GaInO₄Zn in R3m, No. 160, Mn(Zn), ordered cell, 1 × 10²⁰ defects per cm³, each with charge +3 and 2 unpaired electrons, no phonon scattering by free carriers by PBEsol (partly with r2SCAN force constants) + T-matrix and Boltzmann transport (remark: the same calculation in r2SCAN missed its lab check on dopants that give free carriers; the defect's scattering is probably a little low; leaves out scattering by the defect's spin or reorientation; the real, disordered material conducts heat much less well) -> lattice thermal conductivity at 300 K (perpendicular to c) 17.7 W/(m K), lattice thermal conductivity at 300 K (along c) 12.5 W/(m K)
3C-SiC in F-43m, V on C's site, charge +1, 2 unpaired electrons, V relaxed off the site, like an interstitial beside a vacancy, no free-carrier scattering, 1e20 defects/cm³ by r2SCAN + T-matrix and Boltzmann transport (remark: this method missed its lab check on dopants that give free carriers; the defect's scattering is probably a little low; leaves out scattering by the defect's spin or reorientation; may not be converged in the phonon mesh) -> lattice thermal conductivity at 300 K (with only the defect's force-constant change) 180 W/(m K)
wurtzite InN in P63mc, Y on In's site, neutral, averaged over directions by HSE06 (partly with r2SCAN force constants) + T-matrix and Boltzmann transport (remark: the same calculation in r2SCAN missed its lab check) -> lattice thermal conductivity at 300 K (1e17 defects/cm³) 132 W/(m K), lattice thermal conductivity at 300 K (1e18 defects/cm³) 132 W/(m K), lattice thermal conductivity at 300 K (1e19 defects/cm³) 126 W/(m K), lattice thermal conductivity at 300 K (1e20 defects/cm³) 96.7 W/(m K), lattice thermal conductivity at 300 K (1e21 defects/cm³) 43.7 W/(m K)
monoclinic Ga₂O₃, Ni(Ga), 1×10²⁰ defects per cm³ on octahedral gallium sites, each of charge +1, ignoring scattering by free electrons and holes, mean over crystal directions by PBEsol (partly with r2SCAN force constants) + T-matrix and Boltzmann transport (remark: the same calculation in r2SCAN missed its lab check on dopants that give free carriers; the change in the bonds probably reaches beyond the atoms calculated) -> lattice thermal conductivity at 300 K (with only the defect's mass change) 16.9 W/(m K)
corundum (Al₂O₃), Feᵢ, charge state +3, 1 unpaired electron, free-carrier scattering neglected, directionally averaged by HSE06 (partly with r2SCAN force constants) + T-matrix and Boltzmann transport (remark: the same calculation in r2SCAN missed its lab check on dopants that give free carriers; the defect's scattering is probably a little low; leaves out scattering by the defect's spin or reorientation) -> lattice thermal conductivity at 300 K (1e17 defects/cm³) 37.3 W/(m K), lattice thermal conductivity at 300 K (1e18 defects/cm³) 37.1 W/(m K), lattice thermal conductivity at 300 K (1e19 defects/cm³) 35.6 W/(m K), lattice thermal conductivity at 300 K (1e20 defects/cm³) 27.0 W/(m K), lattice thermal conductivity at 300 K (1e21 defects/cm³) 13.2 W/(m K)
hexagonal GaN, Pᵢ, neutral defect, S = 1/2, concentration 1 × 10²⁰ cm⁻³, directionally averaged by HSE06 (partly with r2SCAN force constants) + T-matrix and Boltzmann transport (remark: the same calculation in r2SCAN missed its lab check; leaves out scattering by the defect's spin or reorientation; from a small supercell, whose images affect the defect strongly) -> lattice thermal conductivity at 300 K (free paths limited by boundaries to 20 nm) 14.8 W/(m K), lattice thermal conductivity at 300 K (free paths limited by boundaries to 100 nm) 29.9 W/(m K), lattice thermal conductivity at 300 K (free paths limited by boundaries to 1000 nm) 54.4 W/(m K)
bixbyite In₂O₃, Ca(In), C2 site of the In sublattice, net charge +1, 1x10^20 defects per cm^3, ignoring scattering by free electrons and holes by HSE06 (partly with r2SCAN force constants) + T-matrix and Boltzmann transport (remark: the same calculation in r2SCAN missed its lab check on dopants that give free carriers; the defect's scattering is probably a little low) -> lattice thermal conductivity at 300 K (with only the defect's force-constant change) 11.0 W/(m K)
zinc blende InAs, Br atom occupying an As lattice site, q = +2, n_def = 1 × 10²⁰ cm⁻³, no scattering by free carriers by r2SCAN + T-matrix and Boltzmann transport (remark: this method missed its lab check on dopants that give free carriers; the host's gap nearly or wholly closes in this functional) -> lattice thermal conductivity at 300 K (with only the defect's mass change) 24.1 W/(m K)